| Crystal | Theory | Remark | Thermochemical threshold energy at 0 K [eV] |
|---|---|---|---|
| gas-phase EI fragmentation pathway NiBr(NH₂) + e⁻ → [NiBr]⁺ + NH₂ + 2e⁻ | B2GP-PLYP-D3(BJ)//ωB97X-D3(BJ) | not checked against measurements; a ground state's spin is unsure | 12.05 |
| gas-phase dissociative electron attachment e⁻ + TiMe3 → TiMe2⁻ + CH3 | r2SCAN-D4//ωB97X-D3(BJ) | not checked against measurements | 2.19 |
| electron ionization of gaseous CoF(OH) with neutral loss of CoF to leave OH⁺ and 2 free electrons | ωB97M-V//ωB97X-D3(BJ) | not checked against measurements; a ground state's spin is unsure; spin-contaminated | 17.19 |
| gas-phase dissociative ionization e⁻ + InMe2(tBu) → InMe2 + tBu⁺ + 2 e⁻ | ωB97M-V//ωB97X-D3(BJ) | not checked against measurements | 8.82 |
| PF₃⁻ formation from IrCl(PF₃) by gas-phase DEA with loss of neutral IrCl | PBE0-D3(BJ)//ωB97X-D3(BJ) | not checked against measurements | 2.75 |
| gas-phase dissociative electron attachment e⁻ + pyrazole → C3H3N2 (SMILES C1=C[N]N=C1) + H⁻ | CCSD(T)//ωB97X-D3(BJ) | not checked against measurements | 3.89 |
| GeH₃⁻ formation from Ti(GeH₃)Cl₃ by gas-phase DEA with loss of neutral TiCl₃ | ωB97M-V//ωB97X-D3(BJ) | not checked against measurements | -0.17 |
| gas-phase dissociative ionization e⁻ + Hf(NMe2)(OH) → Hf(NMe2)⁺ + OH + 2 e⁻ | CCSD(T)//ωB97X-D3(BJ) | not checked against measurements; spin-contaminated | 11.63 |